Computed values

r²SCAN ΔSCF run on low-density non-crystalline InGaZnO₄ (mass density 5.53 g/cm³), O atom (neighbours Ga at 1.83 Å (which has 4 O), In at 2.07 Å (5 O), In at 2.27 Å (5 O); 2.6 Å from the defect) at interstitial H (charge -1; as H on metal; nearest metals In at 1.9 Å, In at 2.0 Å, In at 3.6 Å, In at 3.7 Å and In at 3.7 Å) (remark: not checked against measurements; a learned potential made the glass; usually not the lowest form at this charge; without the cell's charged background, about 0.2 eV higher per unit of positive charge) finished: O 1s binding energy relative to the average for oxygen in the defect-free film = -0.64 eV
r²SCAN ΔSCF on HSE06 geometries run on HfO₂ on (001) silicon, O atom (bonded to 2 Si at 1.59 to 1.67 Å with an angle of 144°; 1.6 Å from the defect's centre; 0.2 Å into the Si from the interface) at a Si dangling bond (backed by two Si and one O) (charge +1; 1.1 Å into the Si from the interface) in a stack (remark: atoms' shifts narrowly missed their lab check; one small model of the interface; includes this model's interface dipole) finished: O 1s CLS vs. mean BE inside defect-free a-HfO₂ = 1.28 eV
PBEsol ΔSCF on HSE06 geometries run on 4H-SiC with SiO₂ films on its polar faces (model 4), O atom (bonded to 2 Si at 1.64 to 1.67 Å with an angle of 136°; 1.0 Å into the amorphous SiO2 from the interface at the Si face (0001) of 4H-SiC) in a stack (remark: atoms' shifts narrowly missed their lab check; one small model of the interface) finished: O 1s BE shift (reference: mean peak position inside the amorphous SiO₂ film) = -0.76 eV, initial-state shift ΔEB of the O 1s level relative to its mean in the interior of the amorphous SiO₂ = -0.06 eV, O 1s binding-energy shift due to final-state effects (reference: average line inside the amorphous SiO₂ film) = -0.70 eV
HSE06 ΔSCF on r²SCAN geometries run on amorphous indium gallium oxide with an atomic In:Ga ratio of 2:1, O atom (neighbours Ga at 1.92 Å (which has 4 O), Ga at 1.93 Å (6 O), In at 2.23 Å (4 O), In at 2.62 Å (7 O); 2.34 Å from the defect) at an O vacancy (charge 0; the missing O was bonded to 2 In and 1 Ga; nearest metals In at 1.5 Å, In at 1.8 Å, Ga at 1.9 Å, Ga at 3.5 Å and In at 3.6 Å) (remark: not checked against measurements; a learned potential made the glass) finished: O 1s binding energy relative to the average for oxygen in the defect-free film = -0.30 eV
LAK ΔSCF on r²SCAN geometries run on amorphous In-Ga-Zn oxide (In:Ga:Zn = 1:1:2), O atom (neighbours Zn at 1.94 Å (which has 3 O), Zn at 1.96 Å (4 O), Zn at 2.11 Å (4 O), Zn at 2.26 Å (4 O); 2.72 Å from the defect) at an O vacancy (charge 0; the missing O was bonded to 1 In, 1 Ga and 2 Zn; nearest metals Ga at 1.7 Å, Zn at 1.7 Å, In at 1.8 Å, Zn at 2.3 Å and In at 3.4 Å) (remark: not checked against measurements; a learned potential made the glass) finished: O 1s binding energy relative to the average for oxygen in the defect-free film = -0.22 eV
r²SCAN ΔSCF on HSE06 geometries run on Al₂O₃ on InGa₃Zn₂O₈ (both amorphous), O atom (bonded to 1 Al at 1.84 Å and 2 Ga at 1.84 to 1.94 Å; 0.5 Å into the amorphous Al2O3 from the interface) in a stack (remark: atoms' shifts narrowly missed their lab check; one small model of the interface; includes this model's interface dipole) finished: O 1s BE shift (reference: mean peak position inside the amorphous InGa₃Zn₂O₈ film) = 0.23 eV
HSE06 ΔSCF on r²SCAN geometries run on hexagonal lanthana, oxygen–lanthanum divacancy (VO–VLa), charge -1, on the O site with 4 La at 2.37 to 2.45 Å, atom: O with 3 La at 2.28 to 2.33 Å, 2.5 Å from the defect (remark: such values missed their lab check) finished: O 1s XPS chemical shift vs. the equivalent site in the defect-free crystal = -0.56 eV, O 1s binding energy minus its site-averaged value in the defect-free lattice = -0.43 eV
r²SCAN ΔSCF on r²SCAN+rVV10 geometries run on (101)-oriented α-cristobalite SiO₂ with a single-silanol surface concentration of 4.9 × 10¹⁴ cm⁻², O atom (in a molecule with no bond to the surface; bonded to H and O; accepting an H bond from O, donating an H bond to O) of intact adsorbed H2O2, coverage 0.61 per nm² (remark: not checked against measurements; less sure, as electrons probably drifted into a level that the hole pulls down) finished: ΔBE(O 1s) vs. O bonded to H and O in H₂O₂(g) = -0.59 eV, final-state (screening) part of the O 1s shift (relative to O bonded to H and O in gaseous H2O2) = -1.43 eV
PBEsol ΔSCF on r²SCAN+rVV10 geometries run on hydroxylated monoclinic HfO₂ (1̄11) facet with 2.3 terminal OH and 2.3 μ-OH groups per nm², O atom (bonded to C, and to Hf of the surface; one of 2 alike) of intact adsorbed tricarbonyl(1,3-cyclohexadiene)ruthenium, coverage 0.76 per nm² (remark: not checked against measurements) finished: core-level O 1s binding-energy shift (relative to O bonded to C in gaseous Ru(chd)(CO)3) = -0.23 eV
r²SCAN ΔSCF run on amorphous gallium zinc oxide with an atomic Ga:Zn ratio of 1:1, O atom (of a hydroxyl; neighbours Ga at 1.86 Å (which has 4 O), Zn at 2.14 Å (5 O); H at 0.979 Å; 0.98 Å from the defect) at interstitial H (charge -1; as a hydroxyl; nearest metals Ga at 2.3 Å, Zn at 2.5 Å, Zn at 2.8 Å, Zn at 2.9 Å and Zn at 3.0 Å) (remark: a learned potential made the glass; metals trap two of the electrons, and in HSE06 such forms are almost never as stable as charge +1; includes a lasting rearrangement of the glass; without the cell's charged background, about 0.2 eV higher per unit of positive charge) finished: O 1s binding energy relative to the average for oxygen in the defect-free film = 1.00 eV
r²SCAN ΔSCF run on amorphous indium gallium oxide with an atomic In:Ga ratio of 1:5, O atom (neighbours Ga at 1.86 Å (which has 4 O), Ga at 1.87 Å (5 O), Ga at 1.90 Å (4 O); 2.49 Å from the defect) at an O vacancy holding one H (charge +1; as H on metal; the missing O was bonded to 3 Ga; nearest metals Ga at 1.8 Å, Ga at 2.2 Å, Ga at 2.3 Å, Ga at 2.8 Å and Ga at 3.4 Å) (remark: not checked against measurements; a learned potential made the glass; without the cell's charged background, about 0.2 eV higher per unit of positive charge) finished: O 1s binding energy relative to the average for oxygen in the defect-free film = 0.38 eV
PBEsol ΔSCF on HSE06 geometries run on Al₂O₃ on In₃GaZn₂O₈ (both amorphous), O atom (bonded to 1 H at 1.02 Å and 2 Al at 1.75 to 1.81 Å; bonded to the added H; 3.6 Å into the amorphous Al2O3 from the interface) at interstitial H (charge +1; 4.1 Å into the amorphous Al2O3 from the interface) in a stack (remark: atoms' shifts narrowly missed their lab check; one small model of the interface; includes a wider rearrangement of the stack; includes this model's interface dipole) finished: O 1s CLS vs. mean BE inside defect-free a-In₃GaZn₂O₈ = 2.15 eV, initial-state contribution to the O 1s core-level shift relative to the mean line position inside defect-free amorphous In₃GaZn₂O₈ = 0.37 eV, O 1s binding energy shift arising from final-state effects, relative to the average line inside the amorphous In₃GaZn₂O₈ in the absence of the defect = 1.78 eV
HSE06 ΔSCF on r²SCAN geometries run on amorphous 2:1:1 indium-gallium-zinc oxide, O atom (neighbours Zn at 2.03 Å (which has 4 O), Zn at 2.03 Å (4 O), In at 2.13 Å (6 O), In at 2.25 Å (6 O)), defect-free, quenched sample 4 (remark: not checked against measurements; a learned potential made the glass) finished: O 1s binding energy relative to the average for oxygen in the defect-free film = -0.31 eV
r²SCAN ΔSCF run on amorphous In-Ga oxide (In:Ga = 1:2), O atom (neighbours Ga at 1.96 Å (which has 6 O), Ga at 1.98 Å (5 O), In at 2.18 Å (6 O), In at 2.26 Å (5 O)), defect-free, quenched sample 1 (remark: not checked against measurements; a learned potential made the glass) finished: O 1s binding energy relative to the average for oxygen in the defect-free film = 0.18 eV
r²SCAN ΔSCF run on W(110)/a-HfO₂/W(110) MIM structure with 6.2 added oxygen atoms per nm², O atom (bonded to 3 W at 2.09 to 2.15 Å and 1 Hf at 2.25 Å; 1.4 Å outside the electrode's outer plane) in a stack (remark: atoms' shifts narrowly missed their lab check; one small model of the interface; the stack has a lower, rebuilt form; the shift's zero is unsure by a few tenths of an eV) finished: ΔBE(O 1s) vs. the mean in amorphous HfO₂ at 3–5.5 Å from the metal = 0.02 eV
PBEsol ΔSCF on HSE06 geometries run on SiO2 on Si(001), O atom (bonded to 2 Si at 1.60 to 1.65 Å with an angle of 129°; 3.4 Å from the defect's centre; 1.4 Å into the amorphous SiO2 from the interface) at a Si dangling bond (backed by three Si, a model of the Pb1 centre) (charge -1; 0.4 Å into the Si from the interface) in a stack (remark: atoms' shifts narrowly missed their lab check; one small model of the interface) finished: O 1s CLS vs. mean BE inside defect-free a-SiO₂ = -1.44 eV, initial-state contribution to the O 1s core-level shift relative to the mean line position inside defect-free amorphous SiO₂ = -0.70 eV, O 1s binding energy shift arising from final-state effects, relative to the average line inside the amorphous SiO₂ in the absence of the defect = -0.74 eV
PBEsol ΔSCF on r²SCAN geometries run on β-gallium(III) oxide [C2/m], oxygen–germanium defect pair (Oᵢ–Ge_Ga), charge +1, on the Ga site with 6 O at 1.94 to 2.08 Å and the O site with 3 Ga at 1.84 to 1.94 Å, atom: O with 1 O at 1.43 Å and 2 Ga at 1.87 to 1.93 Å, bonded to the defect's own O (remark: such values missed their lab check) finished: O 1s XPS chemical shift vs. the equivalent site in the defect-free crystal = 2.44 eV, O 1s binding energy minus its site-averaged value in the defect-free lattice = 2.23 eV
r²SCAN ΔSCF on HSE06+D3(BJ) geometries run on amorphous HfO2 on monolayer WS2, O atom (bonded to 2 Hf at 1.94 to 1.99 Å with an angle of 110°; 0.0 Å from the defect's centre; 1.2 Å into the amorphous HfO2 from the interface) at an O dangling bond (backed by two Hf) (charge -1; 1.2 Å into the amorphous HfO2 from the interface) in a stack (remark: atoms' shifts narrowly missed their lab check; one small model of the interface) finished: O 1s CLS vs. mean BE inside defect-free a-HfO₂ = -0.93 eV
r²SCAN ΔSCF on HSE06 geometries run on HfO2/SiO2 on Si(001) (model 2), O atom (bonded to 2 Si at 1.68 to 1.70 Å and 1 Hf at 2.38 Å; 1.6 Å into the amorphous SiO2 from the SiO2/HfO2 interface nearest the channel's lower face) in a stack (remark: atoms' shifts narrowly missed their lab check; one small model of the interface) finished: ΔBE(O 1s) vs. the interior mean of the a-SiO₂ on the channel's top surface = 0.60 eV
r²SCAN ΔSCF run on amorphous gallium zinc oxide with an atomic Ga:Zn ratio of 1:5, O atom (of those within 4 Å) whose 1s level changes most at interstitial H (charge -1) (remark: not checked against measurements; a learned potential made the glass; without the cell's charged background, about 0.2 eV higher per unit of positive charge; some sites include a lasting rearrangement of the glass; most sites probably have a lower form) finished: O 1s ⟨ΔEb⟩ over 8 sites (zero at the mean O binding energy of the film without defects) = -0.29 eV, XPS binding-energy shift of O 1s from the oxygen average in the defect-free film (lowest value among 8 sites) = -0.94 eV, O 1s BE shift vs. the defect-free film's O mean (highest of 8 sites) = 0.73 eV
r²SCAN ΔSCF run on amorphous 2:1:2 indium-gallium-zinc oxide, O atom (neighbours Ga at 1.83 Å (which has 4 O), Ga at 1.86 Å (3 O), Zn at 1.93 Å (4 O); 2.71 Å from the defect) at an O vacancy (charge 0; the missing O was bonded to 3 In and 1 Ga; nearest metals Ga at 1.8 Å, In at 2.0 Å, In at 2.4 Å, In at 2.5 Å and Ga at 3.5 Å) (remark: not checked against measurements; a learned potential made the glass) finished: O 1s binding energy relative to the average for oxygen in the defect-free film = 0.49 eV
r²SCAN ΔSCF run on amorphous In-Ga-Zn oxide (In:Ga:Zn = 1:4:1), O atom (of those within 4 Å) whose 1s level changes most at an O vacancy holding one H (charge +1) (remark: not checked against measurements; a learned potential made the glass; without the cell's charged background, about 0.2 eV higher per unit of positive charge; some sites include a lasting rearrangement of the glass) finished: O 1s ⟨ΔEb⟩ over 6 sites (zero at the mean O binding energy of the film without defects) = 0.42 eV, XPS binding-energy shift of O 1s from the oxygen average in the defect-free film (lowest value among 6 sites) = -0.26 eV, O 1s BE shift vs. the defect-free film's O mean (highest of 6 sites) = 1.00 eV
RPBE ΔSCF on r²SCAN+rVV10 geometries run on p(2×2)-O/Ir(111) (0.25 ML, fcc hollow), O atom (bonded to 3 Ir of the surface) of reacted N2O (split into N2 (on Ir) and O (on Ir)), coverage 0.98 per nm² (remark: not checked against measurements; other products may be lower) finished: O 1s BE shift (after adding the work function of the surface without adsorbates, reference: O attached to N in N₂O vapor) = -6.20 eV
r²SCAN ΔSCF run on amorphous 5:1:6 indium-gallium-zinc oxide, O atom (neighbours Ga at 1.98 Å (which has 4 O), Zn at 2.05 Å (4 O), In at 2.16 Å (5 O), In at 2.18 Å (5 O); 2.38 Å from the defect) at an O vacancy holding one H (charge +1; as H on metal; the missing O was bonded to 1 In, 1 Ga and 2 Zn; nearest metals Ga at 1.8 Å, Zn at 2.0 Å, In at 2.1 Å, Zn at 2.7 Å and Zn at 3.0 Å) (remark: not checked against measurements; a learned potential made the glass; without the cell's charged background, about 0.2 eV higher per unit of positive charge) finished: O 1s binding energy relative to the average for oxygen in the defect-free film = 0.78 eV
PBEsol ΔSCF on r²SCAN+rVV10 geometries run on hydroxylated α-Al₂O₃(0001) slab carrying 15.3 bridging OH groups per square nanometer of surface, O atom (in a molecule with no bond to the surface; bonded to H and C; accepting 2 H bonds from O, donating an H bond to O) of intact adsorbed MeOH, coverage 0.73 per nm² (remark: not checked against measurements) finished: O 1s core-electron binding energy shift (ΔCEBE) relative to O bonded to H and C in an isolated methanol molecule = -2.28 eV
HSE06 ΔSCF run on SiO₂ on InGaZnO₄ (both amorphous), O atom (bonded to 1 Si at 1.62 Å and 1 In at 2.09 Å with an angle of 125°; 0.8 Å into the amorphous InGaZnO4 from the interface) in a stack (remark: atoms' shifts narrowly missed their lab check; one small model of the interface) finished: O 1s BE shift (reference: mean peak position inside the amorphous InGaZnO₄ film) = 0.42 eV
r²SCAN ΔSCF run on amorphous In-Ga-Zn oxide (In:Ga:Zn = 1:3:2), O atom (neighbours Zn at 1.99 Å (which has 4 O), Zn at 2.03 Å (4 O), Zn at 2.05 Å (4 O), In at 2.11 Å (5 O)), defect-free, quenched sample 5 (remark: not checked against measurements; a learned potential made the glass) finished: O 1s binding energy relative to the average for oxygen in the defect-free film = -0.31 eV
PBEsol ΔSCF on r²SCAN+rVV10 geometries run on clean RuAl(110), O atom (bonded to C, and to Al of the surface; accepting an H bond from O) of intact adsorbed acetylacetone (enol), coverage 1.00 per nm² (remark: not checked against measurements) finished: core-level O 1s binding-energy shift (relative to O bonded to C in gaseous Hacac, after adding the adsorbate-free surface's work function) = -1.44 eV
r²SCAN ΔSCF on HSE06 geometries run on m-phase HfO₂(001) on an amorphous SiO₂ layer, O atom (bonded to 3 Hf at 2.04 to 2.14 Å; 6.0 Å into the monoclinic HfO2 from the interface) in a stack (remark: atoms' shifts narrowly missed their lab check; one small model of the interface) finished: O 1s XPS chemical shift from the mean line in the interior of the monoclinic HfO₂ layer = -0.20 eV
r²SCAN ΔSCF run on rutile GeO2 [P42/mnm], vacancy of Ge next to a vacancy of O, charge -2, atom: O with 2 Ge at 1.74 to 1.76 Å, 2.0 Å from the defect (remark: such values missed their lab check) finished: change in oxygen 1s binding energy from its perfect-crystal value = -2.42 eV, initial-state contribution to the O 1s core-level shift relative to the perfect crystal = -2.62 eV, final-state contribution to the O 1s core-level shift relative to the perfect crystal = 0.20 eV
r²SCAN ΔSCF on r²SCAN+rVV10 geometries run on clean TiN(100), O atom (bonded to C; one of 2 alike) of intact adsorbed CoCp(CO)2, coverage 0.86 per nm² (remark: not checked against measurements; partly dissociated, with a bond stretched by over 18%) finished: core-level O 1s binding-energy shift (relative to O bonded to C in gaseous CoCp(CO)2, after adding the adsorbate-free surface's work function) = -4.06 eV, initial-state part of the O 1s shift (relative to O bonded to C in gaseous CoCp(CO)2, after adding the adsorbate-free surface's work function) = -1.45 eV, final-state (screening) part of the O 1s shift (relative to O bonded to C in gaseous CoCp(CO)2, after adding the adsorbate-free surface's work function) = -2.61 eV
LAK ΔSCF on r²SCAN geometries run on amorphous indium zinc oxide with an atomic In:Zn ratio of 1:2, O atom (neighbours Zn at 1.92 Å (which has 3 O), Zn at 1.96 Å (4 O), Zn at 2.03 Å (4 O), Zn at 2.06 Å (5 O); 2.75 Å from the defect) at an O vacancy (charge +2; the missing O was bonded to 1 In and 3 Zn; nearest metals In at 2.3 Å, Zn at 2.4 Å, Zn at 2.5 Å, Zn at 2.7 Å and Zn at 3.3 Å) (remark: not checked against measurements; a learned potential made the glass; without the cell's charged background, about 0.2 eV higher per unit of positive charge) finished: O 1s binding energy relative to the average for oxygen in the defect-free film = 0.52 eV